wurtzite GaN, arsenic atom occupying a nitrogen lattice site next to a cadmium atom occupying a gallium lattice site, charge 0, spin 1/2, about Cs symmetry, nucleus: N with 3 Ga at 1.90 to 1.92 Å and 1 Cd at 2.12 Å, 3.47 Å from the atom with the most spin, mean of 3 alike
functional: r²SCAN on HSE06 geometries
¹⁴N NQCC: -0.70 MHz
Voronoi atomic spin population ρ: 0.071 electrons

wurtzite AlN, magnesium atom occupying an aluminum lattice site next to an aluminum-site vacancy, charge 0, spin 1, about Cs symmetry, nucleus: N with 2 Al at 1.85 Å and 1 Mg at 2.02 Å, 3.5 Å from the atom with the most spin
functional: r²SCAN on HSE06 geometries
remark: the ground state is unsure; may be spin-contaminated
¹⁴N NQCC: 6.66 MHz
Voronoi atomic spin population ρ: -0.768 electrons

β-Si3N4, rhodium interstitial defect, charge 0, spin 1/2, about C1 symmetry, nucleus: N with 3 Si at 1.75 to 1.76 Å and 1 Rh at 2.41 Å, 2.41 Å from the atom with the most spin
functional: r²SCAN on HSE06 geometries
¹⁴N NQCC: -1.49 MHz
Voronoi atomic spin population ρ: 0.067 electrons